Compound & Symmetry & Case & Functional & Result \\
\hline
CoNi4 & #139 & on the lattice of RhNi4 & HSE12s & density of states within about 0.2 eV of the Fermi level 0.366 states/eV per atom; spin polarisation near the Fermi level -47.65 %; largest spin moment on one atom 2.308 μB \\
TaSn2PtS8 & #10 & +0.5% biaxial strain in the (001) plane & SCAN+rVV10 & calculated band gap 0.00 eV \\
t-hafnium oxide & - & +1.6% uniaxial strain along [110] & GLLB-SC & electron effective mass 1.00 m_e \\
Ca4Au3Sb & #139 & - & BEEF-vdW & calculated band gap 0.00 eV \\